DFT results

the protolytic elimination of HCl from MoOCl$_{4}$ + CH$_{3}$OH to form MoO(CH$_{3}$O)Cl$_{3}$ in the gas phase was studied in ωB97M-V//ωB97X-D3(BJ), where its Eckart tunneling coefficient of the highest-lying transition state at 100 °C equals 1.4, its Eckart tunneling coefficient of the highest-lying transition state at 200 °C equals 1.2, its Eckart tunneling coefficient of the highest-lying transition state at 300 °C equals 1.2 and its Eckart tunneling coefficient of the highest-lying transition state at 400 °C equals 1.1.

Within PBEsol on r2SCAN+rVV10 geometries, a freestanding (110)-oriented tetragonal HfO$_{2}$ (P42/nmc) thin film with a thickness of 6 cation layers (3.6 × 3.6 × 5.2 Å cell setting, +1.5% equibiaxial strain, adsorbate-free, no symmetry breaking allowed) (remark: not checked against measurements; keeps its phase only while its symmetry is held) is found to have a specific surface energy (mean of both faces, relative to the equally strained crystal) of 2.02 J m⁻², an E$_{rel}$ (ref. bulk m-phase, P21/c, at zero strain) of 717.4 meV per cation and a magnitude of the vacuum-level step across the film of 0.00 eV.